First-principles data

SCAN predicts that AlNbO4 in Cmmm (+1.5% uniaxial strain along [100]) has a theoretical E_g of 1.78 eV.